Calculated properties

| compound | symmetry | system | method | remark | result |
|---|---|---|---|---|---|
| Ga₄PAsSb₂ | #8 | (010) surface, d_slab = 6.2 Å | rSCAN | - | theoretical band gap 0.29 eV |
| Ta₅ZrC₆ | #12 | (100) surface, d_slab = 14.4 Å | r2SCAN | - | density of states within about 0.2 eV of the Fermi level 0.352 states/eV per atom |
| Ti2HgSn | - | (110) film, about 7 Å thick ({101} on the underlying tetragonal axes), with Zn for the outermost Hg | revPBE | - | magnetic moment 0.30 μB/atom |
| Al₄Ga₄P₃As₅ | #6 | substitutional Sn on the Ga site (SnGa) (site 4 of 4), on 1 of 8 sublattice sites | PBEsol | - | substitution energy 1.30 eV |
| ordered In₀.₅Ga₀.₅S | #164 | - | PBEsol+D3 | - | theoretical smallest direct gap 1.038 eV |
| SnW₂TiS₈ | #12 | - | r²SCAN+rVV10 | - | density of states within about 0.4 eV of the Fermi level 0.395 states/eV per atom |
| ordered WS₀.₂₅Se₁.₇₅ | #156 | substitutional In on the W site (InW) (site 1 of 4), on 1 of 12 sublattice sites | LDA | doubtful: it includes the strain energy of another functional's geometry | substitution energy 4.25 eV |
| ordered Ge₀.₅Si₀.₅O₂ | #65 | neutral O self-interstitial (Oᵢ), 24 atoms/cell | PBE | - | largest shift of a host atom 0.691 Å |